Computed values

Compound & System & Theory & Remark & Result \\
\hline
Mo(110) (clean surface) & HfCl4 adsorbed on a full inhibitor layer of 3-hexyne (bound by hexyne → C6H9* + ½ H2; 3.3 per nm²), 1.54 nm² of surface per supercell & transition-state theory on r²SCAN+rVV10 & not checked against measurements; with estimated vibrations & Arrhenius activation energy of molecular desorption at 250 °C 0.41 eV; log10 of the desorption prefactor of the molecularly adsorbed species in s⁻¹ at 250 °C 16.5; log10 of the molecular desorption rate constant in s⁻¹ at 150 °C 11.6; log10 of the molecular desorption rate constant in s⁻¹ at 250 °C 12.5 \\
NH2/NH-terminated amorphous Si3N4 (4.3 NH2/nm², 4.3 NH/nm²) & (1,3-cyclohexadiene)(p-cymene)ruthenium adsorbed on a full inhibitor layer of acetylacetone (enol) (bound by Hacac + NH2* → C5H7O2* + NH3; 3.4 per nm²), 1.16 nm² slab cell, gas phase at 10 Pa & transition-state theory on rev-vdW-DF2//r²SCAN+rVV10 & not checked against measurements; one patch of a glass that a learned potential made; the slab has a lower form; with estimated vibrations & common logarithm of the fraction of sites occupied by the intact molecule at equilibrium at 250 °C, disregarding reactions -8.6 \\